WTiO4 [Cmmm] by DFT-PBEsol → cell parameter a 6.621 Å, cell parameter along the b axis 6.851 Å, c 2.835 Å, theoretical density 7.637 g/cm^3, mean nearest-neighbour distance 1.969 Å, shortest W nearest-neighbour distance 1.953 Å